Calculations on Cl atom elimination from WFCl5 upon gas-phase electron capture to leave the WFCl4⁻ anion with PBE0-D3(BJ)//ωB97X-D3(BJ) (remark: not checked against measurements) yield a thermochemical threshold at 0 K of -0.84 eV.